Compound & System & Theory & Remark & eQV_zz/h at the ⁷⁵As nucleus [MHz] & Voronoi spin population of the atom [electrons] \\
\hline
ZB GaAs & H-Mg pair (H$_{i}$–Mg$_{Ga}$), charge -1, spin 1/2, about Cs symmetry, nucleus: As with 3 Ga at 2.41 to 2.42 Å, 1 H at 2.55 Å and 1 Mg at 2.55 Å, 2.55 Å from the atom with the most spin & PBEsol on HSE06 geometries & this charge is never the stable one; not fully relaxed & -89.2 & 0.017 \\